{"compound": "Mo4SSe7", "space_group": "P3m1", "method": "PBE+D3(BJ)", "electron effective mass m* [m₀]": 0.60}